1. Cu2CdSnTe1.5S2.5 (I-42m), random alloy: r2SCAN+rVV10 mixing energy 31.3 meV atom⁻¹, regular solution parameter Ω 0.267 eV per shared site, ρ 5.47 g/cm3, excess volume over the linear Vegard interpolation between end members -0.3 %
2. PdZnLa2O6 (P2_1/c): r2SCAN with HSE06 band edges p-type pinning energy E_pin(p) − E_VBM 1.18 eV, n-type doping limit below the CBM 0.70 eV
3. Zn0.109Cd0.891S (F-43m), random alloy: DFT-r2SCAN average Zn–S nearest-neighbor distance 2.36 angstrom, average Cd–S nearest-neighbor distance 2.54 angstrom
4. scheelite-type WBaO4 (I4_1/a), Nb-for-W substitution (Nb(W)): r2SCAN with HSE06 band edges number of unpaired electrons per defect of charge +2 1, number of unpaired electrons per defect of charge +1 0.00, number of unpaired electrons per defect of charge 0 1, number of unpaired electrons per defect of charge -1 0.00
5. AlGeO3 (P-31m), Al vacancy (V(Al)): r2SCAN with HSE06 band edges (2-/3-) charge transition level above the VBM 2.96 eV, (2-/3-) charge transition level below the CBM 2.07 eV
6. bixbyite In2O3 (Ia-3), complex formed by a H interstitial defect and an O vacancy (H(i)–V(O)): DFT-HSE06 (remark: the atom fills the vacancy) pairing energy for E_F at the CBM (> 0 is attractive) 0.54 eV, pairing energy for neutral defects (> 0 is attractive) 0.54 eV
7. ZnBe3O4 (I-42m), (103) surface, ending in half a plane of O over Zn and, on the other side, ending in half a plane of O over Be: DFT-r2SCAN avg. surface energy γ_s 1.79 J/m2, occupied surface-state level above the bulk VBM 0.69 eV, unoccupied surface-state position below the conduction band edge 1.10 eV, azimuthally averaged mean surface stress (tensile > 0) 1.4 N/m
8. Ti7LiCs3O16 (P1), Ba-for-Cs substitution (Ba(Cs)), crystallographic site 1a located at 0.69, 0.32, 1.02: DFT-HSE06 (remark: further charges may be stable) (+/0) charge transition level above the VBM 3.86 eV, (+/0) charge transition level below the CBM 0.69 eV
9. Bi3SbO7 (P-1), Cr-for-Sb substitution (Cr(Sb)), crystallographic site 1a located at 0, 0, 0: r2SCAN with HSE06 band edges number of unpaired electrons per defect of charge +1 0.00, number of unpaired electrons per defect of charge 0 1, number of unpaired electrons per defect of charge -1 2, number of unpaired electrons per defect of charge -2 3
10. ordered MgTe0.25Se0.75 (R3m), N-for-Te substitution (N(Te)), at the chemical potential limit most favorable to the defect: r2SCAN+rVV10 with HSE06 band edges (remark: further charges may be stable) formation energy in the +1 charge state with the Fermi level at the valence band maximum 2.26 eV, formation energy in the 0 charge state with the Fermi level at the valence band maximum 1.64 eV, formation energy in the -1 charge state with the Fermi level at the valence band maximum 2.03 eV
11. CaCu5-type Co5La, (10-10) facet, top layer Co, then 2 Co: DFT-r2SCAN WF 4.83 eV
12. Ca3AlN3 (P21/c), Al vacancy, in the growth that favours it most: r2SCAN with HSE06 band edges (remark: further charges may be stable) formation energy in the -3 charge state with the Fermi level at the valence band maximum 9.28 eV
13. monoclinic HfO2 (P2_1/c), complex formed by an In-for-Hf substitution and a C-for-O substitution (In(Hf)–C(O)): PBE0 (0/3-) charge transition level above the VBM 3.66 eV
14. InPd2Ca5 (I4/mcm), (001) facet, top layer half a layer of In, then 2 Ca: DFT-r2SCAN directionally averaged tensile surface stress 0.0 N/m
15. Cu2AgSbS4 (I-42m), (102) facet, top layer Cu2AgSbS4, then Cu2AgSbS4: DFT-r2SCAN γ_surf 0.35 J/m2
16. Nb3GaO9 (Pmc2_1), (110) facet, top layer 2 O, then Ga and O: DFT-r2SCAN γ_surf 0.80 J/m2
17. CaGe4O9 (C2), Cr-for-Ge substitution (Cr(Ge)), 4c (0.22, 0.29, 0.32): r2SCAN with HSE06 band edges zero-phonon line (ZPL) for electron capture at q = +1 2.61 eV, lattice relaxation energy for electron capture by the +1 charge state 1.19 eV, ⟨ħω⟩ (e⁻ capture, initial q = +1) 85 meV, classical ΔE_b for nonradiative electron capture at charge +1 0.42 eV, E_em (radiative e⁻ capture, initial charge +1) 1.42 eV, emission FWHM at 300 K for electron capture in charge state +1 0.78 eV
18. AlYSr2Te5 (Cmc2_1), Pr-for-Y substitution (Pr(Y)), at the chemical potential limit most favorable to the defect: r2SCAN+rVV10 with HSE06 band edges energy of defect formation with the Fermi level at the gap centre 0.28 eV
19. Sr(SCN)2 (C2/c), (001) surface, ending in N over C, from the bulk band edges: DFT-r2SCAN ionization potential 7.10 eV
20. Y2SrO4 (Cmcm): r2SCAN with HSE06 band edges p-type pinning energy E_pin(p) − E_VBM 1.27 eV, n-type doping limit below the CBM -0.28 eV
21. Sc0.625Lu0.375VO4 (I4_1/amd), randomly mixed alloy: DFT-HSE06 theoretical E_g (with SOC) 4.26 eV, theoretical band gap bowing parameter 0.08 eV
22. YCl3 (P-31c): r2SCAN+rVV10 E_f -2.68 eV/atom; vs lab value: YCl3 (CrCl3 type, C2/m): formation enthalpy -232.7 kcal/mol, or -2.523 eV/atom (298 K)
23. Al7Sr8 (P2_13), neutral Sr vacancy (V(Sr)), 12b site (0.05, 0.76, 0.19), under Sr-rich conditions: DFT-r2SCAN defect formation enthalpy ΔH_f 1.84 eV
24. Fe6Ga5 (C2/m), (110) surface, ending in half a plane of Ga over Fe: DFT-r2SCAN WF 4.24 eV
25. 10H-SiC (P3m1), B-for-C substitution (B(C)), crystallographic site 1a located at 0, 0, 0.48: r2SCAN with HSE06 band edges (+/0) charge transition level above the VBM 0.43 eV, (+/0) charge transition level below the CBM 2.47 eV, (0/-) charge transition level above the VBM 1.09 eV, (0/-) charge transition level below the CBM 1.81 eV; vs lab value: SiC (6H, P63mc): defect level above the valence band 723 meV (for B, acceptor, cubic site c1), defect level above the valence band 700 meV (for B, acceptor)
26. wadeite (ZrK2Si3O9), F-for-O substitution (F(O)), Wyckoff 12i, at 0.02 0.76 0.62 in direct coordinates: DFT-HSE06 (+/-) charge transition level above the VBM 5.21 eV, (+/-) charge transition level below the CBM 1.47 eV
27. Al4Fe8U (I4/mmm), (110) facet, top layer half a layer of Fe, then 2 Al: DFT-r2SCAN directionally averaged tensile surface stress -0.1 N/m
28. Co0.125Al1.875O3 (R-3c), randomly mixed alloy: DFT-r2SCAN E_f -3.18 eV/atom
29. Ac3Si2S8I (C2/c), Si vacancy (V(Si)): r2SCAN+rVV10 with HSE06 band edges (remark: further charges may be stable) ZPL energy for hole capture by the -1 charge state 2.10 eV, reorganization energy for hole capture by the q = -1 defect 1.58 eV
30. SbO2F (Cc), Cl on O's site, site 4a at 0.07 0.08 0.75, in equilibrium with the phases into which the crystal would decompose: r2SCAN with HSE06 band edges (remark: further charges may be stable) formation energy in the +1 charge state with the Fermi level at the valence band maximum 0.32 eV, formation energy in the -1 charge state with the Fermi level at the valence band maximum 7.28 eV
31. Ba2GeTe2Se2 (P2_1/m), Al-for-Ge substitution (Al(Ge)), at the chemical potential limit most favorable to the defect: r2SCAN+rVV10 with HSE06 band edges (remark: further charges may be stable) formation energy in the -1 charge state with the Fermi level at the valence band maximum 0.98 eV
32. Sc4O5 (I4/m), (101) facet, top layer O, then Sc, O and Sc: DFT-r2SCAN γ_surf 1.50 J/m2